First-principles data

According to DFT-PBEsol, SnPbAuCl7 [P1] has an elastic Debye temperature of 141.1 K. According to PET-MAD-S 1.6+D3(BJ) (machine-learned potential), K2CdThTe2S2 [P2/m] has an elastic Debye temperature of 206.8 K. According to PET-OMat-S (machine-learned potential), Ti4Co7Ni [P2/m] has an elastic Debye temperature of 504.2 K. At the DFT-PBEsol level, Ta2WMoC4 [Amm2] shows an elastic Debye temperature of 580.9 K. At the DFT-PBEsol level, GaAl5SbAs5 [P3m1] shows an elastic Debye temperature of 344.4 K. At the DFT-PBEsol level, NbV3C4 [Pmm2] shows an elastic Debye temperature of 513.3 K. At the DFT-r2SCAN level, Ti4PSb3 [Cmmm] shows an elastic Debye temperature of 361.3 K. According to DFT-r2SCAN, barium dicarbide (BaC2) [C2/c] has an elastic Debye temperature of 171.8 K.